First-principles data

## zinc blende SiGe (1 1 0), 7.9 Å film, hydrogen-capped
DFT (PBE) results
ionization energy: 4.60 eV

## Zr4CN in Cmmm
optB86b-vdW results
calculated band gap: 0.00 eV

## WTeCrMoO12 in P4
DFT (PBEsol) results
density: 5.371 g/cm³
mean distance to the nearest neighbour: 1.811 Å
lattice constant a: 5.115 Å
lattice constant c: 7.698 Å
mean distance from Mo to its 6 nearest neighbours: 1.916 Å
mean distance from Cr to its 6 nearest neighbours: 1.833 Å

## Sc4AlGaN6 in Cm
SevenNet-l3i5 (machine-learned potential) results
bulk modulus: 145 GPa

## hexagonal TaMoC2 in No. 187
optB88-vdW results
density of states within about 0.4 eV of the Fermi level: 0.525 states/eV per atom

## trigonal SnSSe in No. 164
PBE+D3(BJ) results
lattice constant a: 3.754 Å
lattice constant c: 11.81 Å
density: 5.291 g/cm³
mean distance to the nearest neighbour: 2.642 Å
mean spacing of the layers: 5.907 Å
experimental value: a = 3.708 Å (hexagonal, single crystal, first of two samples)

## monoclinic CoAg2Cu in No. 12
EAM (force field) results
shear modulus (Hill average): 42.75 GPa
Young's modulus (Hill average): 116.1 GPa
Poisson's ratio (Hill average): 0.358
longitudinal speed of sound in a polycrystal: 4.479 km/s
transverse speed of sound in a polycrystal: 2.108 km/s
elastic Debye temperature: 289.0 K

## ScCu2InO4 in P-3m1
DFT-LDA results
remark: doubtful
static permittivity: 10.9

## rhombohedral In2SeS in No. 160, atomically thin sheet, 3 layers
rVV10 results
remark: doubtful
electron affinity: 5.27 eV

## trigonal Rb4IrAuC4 (11-20) in No. 164, 11.0 Å film
DFT (PBE) results
mean distance to the nearest neighbour: 2.114 Å
distance between the film's outermost nuclei: 8.553 Å
shortest distance between two atoms: 1.277 Å

## rhombohedral Al2NP (11-20) in No. 166, 6.3 Å film
DFT (PBEsol) results
mean distance to the nearest neighbour: 2.012 Å
distance between the film's outermost nuclei: 6.253 Å
shortest distance between two atoms: 1.879 Å

## monoclinic TaNbP2 in No. 8
DFT (PBE) results
lattice constant a: 11.91 Å
lattice constant b: 3.341 Å
lattice constant c: 6.681 Å
density: 8.740 g/cm³
mean distance to the nearest neighbour: 2.538 Å
β of the conventional cell: 106.3 °

## rock-salt ZrN in Fm-3m, (001) surface, 4.6 Å film
DFT (PBE) results
density of states within about 0.2 eV of the Fermi level: 0.449 states/eV per atom

## cubic Rb3NaH4 in No. 221
DFT (PBE) results
highest zone-centre vibration of the computed cell: 646.1 cm⁻¹

## VSe2 in P-3m1, sheet, 1 layer
optB88-vdW results
density of states within about 0.2 eV of the Fermi level: 0.605 states/eV per atom
spin polarisation near the Fermi level: -16.31 %
largest spin moment on one atom: 0.502 μB

## TlGaS2 in P3m1, sheet, 4 layers
PET-MAD-S 1.6+D3(BJ) (machine-learned potential) results
cleavage energy: 0.34 J/m2